Computed values

Task: estimate the PBEsol on HSE06 geometries result for substitutional Ga on the Al site complexed with a H interstitial defect in wurtzite AlN (charge 0, spin 1/2, about Cs symmetry, nucleus: Al with 4 N at 1.88 to 1.90 Å, 3.97 Å from the atom with the most spin) (remark: this charge is never the stable one; the isotropic part lacks core polarization).
Answer: isotropic hyperfine parameter a for ²⁷Al 28.8 MHz and ²⁷Al anisotropic hyperfine constant b (A∥ = a + 2b) 2.83 MHz